formula	symmetry	method	result
TlZnRhF6	Imma	DFT-r2SCAN	EFG Vzz (Tl) -4.95 ×10²¹ V/m²; asymmetry parameter of the electric field gradient at Tl 0.29; EFG Vzz (Zn) -3.73 ×10²¹ V/m²; asymmetry parameter of the electric field gradient at Zn 0.00; abs(CQ) for Zn 11.0 MHz; position of the highest-frequency peak in the zinc NQR spectrum 3.30 MHz
triclinic BaHgP2O7	P-1	DFT-r2SCAN	EFG Vzz (Ba) 8.11 ×10²¹ V/m²; asymmetry parameter of the electric field gradient at Ba 0.46; abs(CQ) for Ba 46.3 MHz; position of the highest-frequency peak in the barium NQR spectrum 23.9 MHz
cubic Pd4InSe8	F-43m	DFT-r2SCAN	EFG Vzz (In) 0.00 ×10²¹ V/m²
monoclinic Rb2Mn(HPO4)(H2PO4)F2	P21	r2SCAN+U	EFG Vzz (Mn) -3.10 ×10²¹ V/m²; asymmetry parameter of the electric field gradient at Mn 0.50; abs(CQ) for Mn 24.7 MHz; position of the highest-frequency peak in the manganese NQR spectrum 7.10 MHz
rhombohedral TlSrTeBr	R3m	r2SCAN+rVV10	EFG Vzz (Te) 2.79 ×10²¹ V/m²; asymmetry parameter of the electric field gradient at Te 0.00; EFG Vzz (Br) -2.39 ×10²¹ V/m²; asymmetry parameter of the electric field gradient at Br 0.00; abs(CQ) for Br 17.8 MHz; position of the highest-frequency peak in the bromine NQR spectrum 8.92 MHz
Sc8AgGa2	C2/m	DFT-r2SCAN	EFG Vzz (Ag) -3.59 ×10²¹ V/m²; asymmetry parameter of the electric field gradient at Ag 0.99; EFG Vzz (Ga) 3.24 ×10²¹ V/m²; asymmetry parameter of the electric field gradient at Ga 0.88; abs(CQ) for Ga 13.4 MHz; position of the highest-frequency peak in the gallium NQR spectrum 7.51 MHz
trigonal Zr3Cu4Zn2	P-3m1	DFT-r2SCAN	EFG Vzz (Zn) -2.26 ×10²¹ V/m²; asymmetry parameter of the electric field gradient at Zn 0.00; abs(CQ) for Zn 6.65 MHz; position of the highest-frequency peak in the zinc NQR spectrum 2.00 MHz
Ba2PdGa4Ge3	P-4m2	DFT-r2SCAN	EFG Vzz (Ba) -3.99 ×10²¹ V/m²; asymmetry parameter of the electric field gradient at Ba 0.36; abs(CQ) for Ba 22.8 MHz; position of the highest-frequency peak in the barium NQR spectrum 11.6 MHz; EFG Vzz (Pd) -3.70 ×10²¹ V/m²; asymmetry parameter of the electric field gradient at Pd 0.00
PtTe2Se2	C2/m	r2SCAN+rVV10	EFG Vzz (Te) 42.9 ×10²¹ V/m²; asymmetry parameter of the electric field gradient at Te 0.84; EFG Vzz (Se) -38.5 ×10²¹ V/m²; asymmetry parameter of the electric field gradient at Se 0.86
monoclinic C17H13NO4	P21	r2SCAN+rVV10	EFG Vzz (N) 2.59 ×10²¹ V/m²; asymmetry parameter of the electric field gradient at N 0.56; abs(CQ) for N 1.28 MHz; position of the highest-frequency peak in the nitrogen NQR spectrum 1.14 MHz
monoclinic In(SeO4)F	C2/m	DFT-r2SCAN	EFG Vzz (F) 8.28 ×10²¹ V/m²; asymmetry parameter of the electric field gradient at F 0.84
tetragonal Rh2CrGe	I4/mmm	DFT-r2SCAN	EFG Vzz (Ge) -0.49 ×10²¹ V/m²; asymmetry parameter of the electric field gradient at Ge 0.00; abs(CQ) for Ge 2.32 MHz; position of the highest-frequency peak in the germanium NQR spectrum 0.386 MHz
Fe4Co	I4/mmm	DFT-r2SCAN	EFG Vzz (Co) -0.50 ×10²¹ V/m²; asymmetry parameter of the electric field gradient at Co 0.00; abs(CQ) for Co 5.06 MHz; position of the highest-frequency peak in the cobalt NQR spectrum 1.08 MHz
monoclinic RuRhSi2	Cm	DFT-r2SCAN	EFG Vzz (Ru) -4.90 ×10²¹ V/m²; asymmetry parameter of the electric field gradient at Ru 0.44; abs(CQ) for Ru 54.5 MHz; position of the highest-frequency peak in the ruthenium NQR spectrum 15.8 MHz; EFG Vzz (Rh) 5.21 ×10²¹ V/m²; asymmetry parameter of the electric field gradient at Rh 0.76
rhombohedral Ag4Sn2Te5	R-3m	r2SCAN+rVV10	EFG Vzz (Sn) 0.99 ×10²¹ V/m²; asymmetry parameter of the electric field gradient at Sn 0.00
orthorhombic Ca2ZnBiSb	Pmmn	r2SCAN+rVV10	EFG Vzz (Ca) 0.59 ×10²¹ V/m²; asymmetry parameter of the electric field gradient at Ca 0.18; abs(CQ) for Ca 0.578 MHz; position of the highest-frequency peak in the calcium NQR spectrum 0.123 MHz; EFG Vzz (Zn) 10.7 ×10²¹ V/m²; asymmetry parameter of the electric field gradient at Zn 0.15
orthorhombic Ti3ZnN	Cmcm	DFT-r2SCAN	EFG Vzz (Zn) 6.67 ×10²¹ V/m²; asymmetry parameter of the electric field gradient at Zn 0.56; abs(CQ) for Zn 19.7 MHz; position of the highest-frequency peak in the zinc NQR spectrum 5.59 MHz; EFG Vzz (N) 0.34 ×10²¹ V/m²; asymmetry parameter of the electric field gradient at N 0.82
monoclinic Mg2SnTa2O8	C2/c	DFT-r2SCAN	EFG Vzz (Mg) 1.55 ×10²¹ V/m²; asymmetry parameter of the electric field gradient at Mg 0.51; abs(CQ) for Mg 7.47 MHz; position of the highest-frequency peak in the magnesium NQR spectrum 2.14 MHz; EFG Vzz (Sn) -3.40 ×10²¹ V/m²; asymmetry parameter of the electric field gradient at Sn 0.42
Y12Co6In	Im-3	DFT-r2SCAN	EFG Vzz (Y) -3.78 ×10²¹ V/m²; asymmetry parameter of the electric field gradient at Y 1; EFG Vzz (Co) -5.00 ×10²¹ V/m²; asymmetry parameter of the electric field gradient at Co 0.94; abs(CQ) for Co 50.8 MHz; position of the highest-frequency peak in the cobalt NQR spectrum 9.84 MHz
trigonal LaPt2ZnGa2	P-3m1	DFT-r2SCAN	EFG Vzz (La) -7.16 ×10²¹ V/m²; asymmetry parameter of the electric field gradient at La 0.00; abs(CQ) for La 35.7 MHz; position of the highest-frequency peak in the lanthanum NQR spectrum 7.64 MHz; EFG Vzz (Zn) 1.49 ×10²¹ V/m²; asymmetry parameter of the electric field gradient at Zn 0.00
monoclinic La4Ag2C	C2/m	DFT-r2SCAN	EFG Vzz (Ag) -8.60 ×10²¹ V/m²; asymmetry parameter of the electric field gradient at Ag 0.15; EFG Vzz (C) -0.52 ×10²¹ V/m²; asymmetry parameter of the electric field gradient at C 0.11
tetragonal CsAcTe4	P4/nbm	r2SCAN+rVV10	EFG Vzz (Te) 76.0 ×10²¹ V/m²; asymmetry parameter of the electric field gradient at Te 0.09
monoclinic silver zinc phosphate	P21/c	DFT-r2SCAN	EFG Vzz (P) -0.45 ×10²¹ V/m²; asymmetry parameter of the electric field gradient at P 0.35
orthorhombic V6RuIr	Amm2	DFT-r2SCAN	EFG Vzz (Ru) -4.40 ×10²¹ V/m²; asymmetry parameter of the electric field gradient at Ru 0.11; abs(CQ) for Ru 49.0 MHz; position of the highest-frequency peak in the ruthenium NQR spectrum 14.6 MHz